Simulation summary

HSE run on CaZnCo2F8 (space group Cmmm) finished: largest sphere-integrated Co moment magnitude = 2.65 μ_B
HSE run on Cu1 O24 P6 Ti3 V2 (space group P1) finished: largest sphere-integrated V moment magnitude = 2.29 μ_B, largest sphere-integrated Cu moment magnitude = 0.82 μ_B
HSE run on C13H11Cl2CuN3OS (space group P-1) finished: largest sphere-integrated Cu moment magnitude = 0.64 μ_B
HSE run on Cu2 O24 P6 Ti3 V1 (space group P1) finished: largest sphere-integrated V moment magnitude = 1.49 μ_B, largest sphere-integrated Cu moment magnitude = 0.59 μ_B
HSE run on Cd3 Cl8 V1 (space group R3̄m) finished: largest sphere-integrated V moment magnitude = 2.52 μ_B
HSE run on Magnéli phase V₈O₁₅ finished: largest sphere-integrated V moment magnitude = 1.41 μ_B
HSE run on Cs2 Nb1 Te3 (space group Cmcm) finished: largest sphere-integrated Nb moment magnitude = 0.80 μ_B
HSE run on Ba2Pt3SbO12 (space group R-3m) finished: largest sphere-integrated Pt moment magnitude = 0.29 μ_B, largest sphere-integrated O moment magnitude = 0.28 μ_B